DFT results

Task: estimate the r²SCAN result for the Pd-Cu-Al compound PdCu14Al in Amm2.
Answer: ρ × λ (worst axis) 13.9 ×10⁻¹⁶ Ω m²

Task: estimate the r2SCAN+rVV10 result for rock salt YTe in Fm-3m.
Answer: avg. Bader charge (Y) 1.62 e and avg. Bader charge (Te) -1.62 e